Calculated properties

Formula; Case; Theory; Remark; Result
amorphous oxide of In and Ga in the atomic ratio 2:1; O atom (bonded to 3 In and 1 Ga at 1.91 to 2.27 Å), defect-free, quenched sample 5; LAK on r2SCAN geometries; "such values missed their lab check; a learned potential made the glass"; quadrupole coupling C_Q of ¹⁷O -1.68 MHz
am-HfO2 with a surface OH concentration of 6.7 per nm²; "C atom (in C6H19AlN3; bonded to 3 H and N; one of 6 alike) of reacted Al(NMe2)3 (turned into C6H19AlN3 (with H from the slab, on Hf and O)), coverage 0.84 per nm²"; r2SCAN ΔSCF on r2SCAN+rVV10 geometries; "not checked against measurements; one small patch, and a learned potential made the glass; other products may be lower"; "core-level C 1s binding-energy shift (relative to C bonded to 3 H and N in gaseous Al(NMe2)3) -0.13 eV; initial-state part of the C 1s shift (relative to C bonded to 3 H and N in gaseous Al(NMe2)3) 0.89 eV; final-state (screening) part of the C 1s shift (relative to C bonded to 3 H and N in gaseous Al(NMe2)3) -1.02 eV"
F diffusion along the Σ5 (210)[001] symmetric tilt grain boundary in fcc Ir; -; DFT-r2SCAN; this method missed its lab check; "migration barrier of the pair of substitutional F and a vacancy on Ir sites (along [001]) 1.77 eV; migration barrier of the pair of substitutional F and a vacancy on Ir sites (along [1-20]) 2.05 eV; migration barrier of the interstitial F (along [001]) 1.19 eV; migration barrier of the interstitial F (along [1-20]) 1.20 eV"
a perfect crystal of fcc Cu; pulled normal to (117) at 0 K with the lateral lattice held and no shear, in its smallest cell, which allows no slip, tension positive; DFT-r2SCAN; -; "normal stress (at 18% strain) 21.9 GPa; normal stress (at 21% strain) 23.5 GPa; normal stress (at 24% strain) 24.5 GPa; normal stress (at 27% strain) 25.1 GPa; normal stress (at 30% strain) 25.3 GPa; normal stress (at 33% strain) 25.3 GPa"
α-cristobalite SiO2(101) with 4.9 single silanols per nm²; "C atom (in C9H24N3O3Zr; bonded to 2 H, N and C; one of 2 alike) of the adsorbed product of the step O-Zr(NEtMe)3* + O3 → O-Zr(NEtMe)2(NMeCHMe-OOOH)* (earlier: Zr(NEtMe)4 binds at O-H and loses NEtMe as HNEtMe), coverage 0.61 per nm²"; PBEsol ΔSCF on r2SCAN+rVV10 geometries; "not checked against measurements; the product may have lower forms"; core-level C 1s binding-energy shift (relative to C bonded to 2 H, N and C in gaseous Zr(NEtMe)4) -0.07 eV
V-doped SnO2 (P42/mnm, 4.17% of Sn sites substituted, 1.1×10²¹ cm⁻³); periodic array of neutral dopants, at the undoped r2SCAN lattice, no spin-orbit coupling; TASK on r2SCAN geometries; not checked against measurements; "calculated mean energy of the lowest majority-spin V d level in the gap (above the valence band edge) 1.20 eV; calculated bottom of the lowest majority-spin V d level in the gap (above the valence band edge) 1.19 eV; calculated top of the lowest majority-spin V d level in the gap (above the valence band edge) 1.20 eV; filling of the lowest majority-spin V d level in the gap 100 %; share on V of the lowest majority-spin V d level in the gap 84 %"
gas-phase dissociative ionization e⁻ + Ti(OMe)4(OMe2) → Ti(OMe)3(OMe2)⁺ + OCH3 + 2 e⁻; -; r2SCAN-D4//ωB97X-D3(BJ); not checked against measurements; thermochemical threshold energy at 0 K 8.71 eV
MgO; pair made of a Sc-for-Mg substitution and a F-for-O substitution, charge +1, spin 1/2, about C2v symmetry, nucleus: O with 5 Mg at 2.04 to 2.12 Å and 1 Sc at 2.16 Å, 2.16 Å from the atom with the most spin; DFT-HSE06; -; "principal ¹⁷O hyperfine value (smallest in size) 5.67 MHz; principal ¹⁷O hyperfine value (middle in size) 5.93 MHz; principal ¹⁷O hyperfine value (largest in size) -7.80 MHz; core-polarization part of the isotropic ¹⁷O hyperfine coupling 2.28 MHz"